* LuLaMgSe4 (space group I4mm): PBEsol average electron effective mass 0.54 m_e
* tungsten mononitride (WN) (space group P6_3mc), +2% (0001) biaxial strain: r²SCAN cell length a 2.961 Å, c lattice constant 6.351 Å, D_calc 13.62 g/cc, mean distance to the closest neighbouring atom 1.987 Å, shortest bond length from W to its first coordination sphere 1.987 Å, longest W bond length in the first coordination shell 2.082 Å [measured: unstrained WN (hexagonal, P-6m2): density = 15940 kg/m³]
* AlScBN3 (space group P-3m1): LAK calculated Eg (direct) 1.576 eV
* Ga3InSb3As (space group P3m1): LDA volume 27.8 Å^3/atom
* Sc2Sb2SeTe5 (space group Pm): LDA (remark: doubtful: it includes the strain energy of another functional's geometry) formation energy from the elements -0.76 eV atom⁻¹
* Ni2Pt2GeSi (space group Cm): PBE (remark: doubtful: it includes the strain energy of another functional's geometry) formation energy from the elements -0.39 eV atom⁻¹
* PdPtTi2Si2 (space group Pmn2_1), uniaxial ε_[001] = +2.4%, ε⊥ = 0: r²SCAN mean distance to the closest neighbouring atom 2.506 Å, shortest bond length from Ti to its first coordination sphere 2.649 Å, longest Ti bond length in the first coordination shell 3.380 Å
* La4SbBi3 (space group Pm-3m): PET-MAD-S 1.6 (machine-learned potential) longitudinal wave speed cL in a polycrystal 3.133 km/s, isotropic aggregate VS 1.813 km/s, Debye temperature derived from elastic moduli 180.8 K
* AlCuCo (space group Imma), at a pressure of 8 GPa: PBEsol volume 11.7 Å^3/atom
* Ti2MnAgF11 (space group C2/m): r²SCAN net spin moment 0.33 μB per atom
* Hf6C5N (space group P-3m1): LDA calculated band-gap energy 0.00 eV
* Ag3LaSi2 (space group P6/mmm): PBEsol electronic density of states near the Fermi level (within about 0.2 eV) 0.449 states/eV per atom
* ZnSc2Si (space group P4/mmm), at a pressure of 4.5 GPa: PBEsol volume 16.8 Å^3/atom
* anti-Ruddlesden-Popper Sr4P2O (space group I4/mmm), +4.5% biaxial strain in the (001) plane, other dimensions held: PBE+D3 calculated band-gap energy 1.10 eV
* GaHO2, two-dimensional crystal, using the AuHO2 cell parameters: HSEsol calculated band-gap energy 3.35 eV
* Ti3NbSi3Ge (space group Pm), uniaxial ε_[100] = +2%, ε⊥ = 0: PBE electronic density of states near the Fermi level (within about 0.2 eV) 0.601 states/eV per atom
* Sn6Te5Se (space group Amm2): rev-vdW-DF2 D_calc 6.378 g/cc, mean distance to the closest neighbouring atom 2.913 Å, cell length a 13.55 Å, b-axis length 4.465 Å, c lattice constant 12.30 Å, average nearest-neighbor distance at the 5-coordinate Te site 3.149 Å
* scandium sesquioxide (Sc2O3) (space group P-3m1), uniaxially strained by +3.6% along [11-20]: PW91 calculated band-gap energy 3.50 eV [measured: unstrained Sc2O3 (Ia-3): band gap = 6.0 eV (approximate)]
* NbV2MoS6 (space group R3), +1% biaxial strain in the (0001) plane: PBEsol cell length a 5.710 Å, c lattice constant 17.21 Å, D_calc 4.952 g/cc, mean distance to the closest neighbouring atom 2.361 Å, shortest bond length from Nb to its first coordination sphere 2.413 Å, longest Nb bond length in the first coordination shell 2.473 Å
* Hf5CuSn3 (space group P63/mcm), at 4 GPa: PBEsol volume change -2.884 %
* Ti4GeCSn2 (space group Pm): PBEsol lowest optical phonon frequency at Γ (imaginary shown as negative) 65.61 cm^-1
* Bi2ScLaO6 (space group R3): HSE06 calculated Eg (direct) 4.218 eV
* SrCaZr2O6 (space group Cmmm): PBE D_calc 4.872 g/cc, mean distance to the closest neighbouring atom 2.192 Å, cell length a 8.105 Å, b-axis length 8.174 Å, c lattice constant 4.179 Å, min. NN distance for Zr 2.090 Å
* InZnCuSb2 (space group Pmmm): PBE calculated band-gap energy 0.00 eV